the study of doping limits (r2SCAN, against HSE06's band edges) gives LiTaO2 [P63/mmc] an n-type doping limit below the CBM of 1.32 eV. the study of doping limits (r2SCAN, against HSE06's band edges) gives half-Heusler LiMgBi [F-43m] an n-type doping limit below the CBM of -0.10 eV and an E_pin(p-type) − E_VBM of 0.06 eV. the study of doping limits (r2SCAN, against HSE06's band edges) predicts that KHoW2O8 [C2/c] has an n-type doping limit below the CBM of 0.04 eV and an E_pin(p-type) − E_VBM of 1.60 eV. the study of doping limits (r2SCAN, against HSE06's band edges) predicts that Rb2Zn3S4 [Ibam] has an n-type doping limit below the CBM of 0.74 eV and an E_pin(p-type) − E_VBM of 0.55 eV. the study of doping limits (r2SCAN, against HSE06's band edges) gives cuprite Cu2O an n-type doping limit below the CBM of 0.51 eV and an E_pin(p-type) − E_VBM of -0.85 eV. the study of doping limits (r2SCAN, against HSE06's band edges) gives inverse spinel Zn2SnO4 [Imma] an n-type doping limit below the CBM of -0.626 eV and an E_pin(p-type) − E_VBM of 1.30 eV. the study of doping limits (r2SCAN+rVV10, against HSE06's band edges) gives Ga2GeTe [I-42d] an n-type doping limit below the CBM of 0.405 eV and an E_pin(p-type) − E_VBM of -0.17 eV. the study of doping limits (r2SCAN, against HSE06's band edges) gives CdIn2SnP4 [I-42m] an n-type doping limit below the CBM of -0.066 eV and an E_pin(p-type) − E_VBM of 0.50 eV.